monoclinic cobalt tantalum oxide Co2Ta2O7 (C2/m) by r2SCAN+U (remark: has imaginary modes; without LO-TO splitting) → highest phonon wavenumber at q = 0 (without LO–TO splitting) 945 cm-1
tetragonal lead zirconate titanate 50/50 (P4mm) by r2SCAN (remark: without LO-TO splitting) → highest phonon wavenumber at q = 0 (without LO–TO splitting) 769 cm-1